Calculated properties

- Si0.5Ge0.5(100)-(2×1), with one Cl on each dimer atom, etch step (*Ge)SiCl3 + *Ge-Cl → *Ge + *Ge + SiCl4(g) (SiCl4 leaving, with a neighbour's Cl; once the site has reacted with 2 Cl2), at the Si that starts bonded to Cl at 2.07, Cl at 2.07, Cl at 2.08, Cl at 2.68 and Ge at 2.55 Å, whose 2.55 Å bond breaks, 1.22 nm² cell: r2SCAN+rVV10 (remark: includes the strain of a crowded layer; may include the relief of strain in an etched pit; one random arrangement of the alloy) zero point correction to the reaction energy (separated products) -0.03 eV
- Al3Ti [I4/mmm], rhodium diffusing by the vacancy mechanism, starting from Rh on Al's site and a vacancy of Al, whose lowest pair has Rh moved to Ti's site, rich limits set by the pure elements or spontaneous vacancies, ignoring other compounds: PBEsol on r2SCAN geometries (remark: the same calculation in r2SCAN missed its lab check; diffusion in real samples may be far faster) E_a for diffusion, equilibrium c_v, Ti-rich 2.84 eV, E_a for diffusion, equilibrium c_v, Al-rich 3.38 eV